Calculated properties

amorphous In-Ga-O with In:Ga = 1:2, H atom (neighbours Ga at 1.62 Å (which has 5 O), In at 2.07 Å (5 O); nearest O at 2.32 and 2.38 Å) at interstitial H (charge -1; as H on metal; nearest metals Ga at 1.6 Å, In at 2.1 Å, Ga at 2.8 Å, Ga at 2.8 Å and Ga at 2.8 Å) by r²SCAN (remark: such values missed their lab check, which had only other elements; a learned potential made the glass; usually not the lowest form at this charge) -> ²H QCC (C_Q) 0.053 MHz, electric-field-gradient (EFG) asymmetry η 0.49
glassy In₂O₃, H atom (of a hydroxyl; nearest O at 1.028 and 1.56 Å; its O has In at 2.20 Å (which has 5 O), In at 2.27 Å (4 O), In at 2.27 Å (6 O)) at interstitial H (charge -1; as a hydroxyl; nearest metals In at 2.5 Å, In at 2.6 Å, In at 2.8 Å, In at 2.9 Å and In at 3.3 Å) by HSE06 on r2SCAN geometries (remark: such values missed their lab check, which had only other elements; a learned potential made the glass; it may ionize in a larger cell; metals trap two of the electrons, and in HSE06 such forms are almost never as stable as charge +1) -> ²H QCC (C_Q) 0.144 MHz, electric-field-gradient (EFG) asymmetry η 0.05
amorphous In-Ga-Zn-O (In:Ga:Zn = 5:1:6), H atom (neighbours Zn at 1.71 Å (which has 4 O), In at 1.87 Å (5 O), Zn at 2.17 Å (3 O); nearest O at 2.62 and 2.63 Å) at interstitial H (charge -1; as H on metal; nearest metals Zn at 1.7 Å, In at 1.9 Å, Zn at 2.2 Å, Zn at 3.3 Å and Zn at 3.3 Å) by LAK on r2SCAN geometries (remark: such values missed their lab check, which had only other elements; a learned potential made the glass; usually not the lowest form at this charge) -> ²H QCC (C_Q) 0.069 MHz, electric-field-gradient (EFG) asymmetry η 0.14
amorphous Ga-Zn-O with Ga:Zn = 1:5, H atom (neighbours Ga at 1.65 Å (which has 3 O), Zn at 1.71 Å (3 O); nearest O at 2.80 and 2.81 Å) at an O vacancy holding two H (charge 0; as two H on metals; the missing O was bonded to 1 Ga and 3 Zn; nearest metals Ga at 1.8 Å, Zn at 2.0 Å, Zn at 2.7 Å, Zn at 2.8 Å and Zn at 3.1 Å) by LAK on r2SCAN geometries (remark: such values missed their lab check, which had only other elements; a learned potential made the glass) -> ²H QCC (C_Q) 0.067 MHz, electric-field-gradient (EFG) asymmetry η 0.50
amorphous In-Ga-Zn-O (In:Ga:Zn = 1:4:1), H atom (neighbours Ga at 1.71 Å (which has 3 O), In at 1.87 Å (5 O); nearest O at 2.66 and 2.68 Å) at an O vacancy holding one H (charge +1; as H on metal; the missing O was bonded to 1 In, 1 Ga and 1 Zn; nearest metals Ga at 1.9 Å, In at 2.1 Å, Zn at 2.2 Å, Ga at 3.5 Å and Zn at 3.6 Å) by HSE06 on r2SCAN geometries (remark: such values missed their lab check, which had only other elements; a learned potential made the glass) -> ²H QCC (C_Q) 0.077 MHz, electric-field-gradient (EFG) asymmetry η 0.15
amorphous In-Ga-Zn-O (In:Ga:Zn = 2:1:2), H atom (neighbours In at 1.75 Å (which has 5 O); nearest O at 2.57 and 2.79 Å) at an O vacancy holding two H (charge +2; as one H on metal and a hydroxyl; the missing O was bonded to 2 In and 1 Zn; nearest metals In at 1.8 Å, Zn at 2.5 Å, Zn at 2.7 Å, In at 2.8 Å and Zn at 3.2 Å) by HSE06 on r2SCAN geometries (remark: such values missed their lab check, which had only other elements; a learned potential made the glass; the structure isn't a minimum in HSE06; includes a lasting rearrangement of the glass) -> ²H QCC (C_Q) 0.055 MHz, electric-field-gradient (EFG) asymmetry η 0.15
amorphous In-Ga-Zn oxide (In:Ga:Zn = 3:1:1), H atom (of a hydroxyl; nearest O at 0.969 and 2.46 Å; its O has Ga at 2.16 Å (which has 5 O), In at 2.20 Å (6 O), In at 2.20 Å (6 O); H at 2.05 Å) at an O vacancy holding two H (charge +2; as one H on metal and a hydroxyl; the missing O was bonded to 4 In; nearest metals In at 2.1 Å, In at 2.5 Å, In at 2.6 Å, In at 3.1 Å and In at 3.7 Å) by HSE06 on r2SCAN geometries (remark: such values missed their lab check, which had only other elements; a learned potential made the glass) -> ²H QCC (C_Q) 0.288 MHz, electric-field-gradient (EFG) asymmetry η 0.03
amorphous InGaZnO4 (cooled at 270 K/ps), H atom (of a hydroxyl; nearest O at 0.979 and 2.06 Å; its O has Zn at 1.94 Å (which has 4 O), Zn at 2.03 Å (4 O), In at 2.49 Å (4 O)) at interstitial H (charge -1; as a hydroxyl; nearest metals Zn at 2.3 Å, Zn at 2.4 Å, In at 3.0 Å, Ga at 3.0 Å and In at 3.0 Å) by LAK on r2SCAN geometries (remark: such values missed their lab check, which had only other elements; a learned potential made the glass; metals trap two of the electrons, and in HSE06 such forms are almost never as stable as charge +1) -> ²H QCC (C_Q) 0.256 MHz, electric-field-gradient (EFG) asymmetry η 0.02